Calculated properties

HfSn3S8 (C2/m) was studied in GGA-PBE (remark: doubtful: it includes the strain energy of another functional's geometry), where its energy of formation equals -0.60 eV per atom.
Within r²SCAN, SnGe2S6 (C2) is found to have an energy of formation of -0.34 eV per atom.